Crystal; Symmetry; Case; Functional; Remark; Result
FeMnNi3; Imm2; -; r²SCAN; doubtful: it relaxed to a cell whose proportions differ from the given one's by over 8%; net magnetization 1.75 μ_B/atom
C5Nb2Ta4(110) slab; C2/m; thickness t = 9.0 Å; r2SCAN+SOC; doubtful: it includes the strain energy of another functional's geometry; surface formation energy 2.96 J m-2